Simulation summary

1. alumina (Al2O3) in R-3c, corundum-type structure, in tension along [10-1-1], other stresses relaxed: r²SCAN separation of the aluminum–oxygen neighbours most extended by the load at 0% applied tensile strain 1.967 Å, separation of the aluminum–oxygen neighbours most extended by the load at 1% applied tensile strain 1.987 Å, separation of the aluminum–oxygen neighbours most extended by the load at 2.5% applied tensile strain 2.020 Å, separation of the aluminum–oxygen neighbours most extended by the load at 5% applied tensile strain 2.085 Å, separation of the aluminum–oxygen neighbours most extended by the load at 7.5% applied tensile strain 2.166 Å, separation of the aluminum–oxygen neighbours most extended by the load at 8.8% applied tensile strain 2.218 Å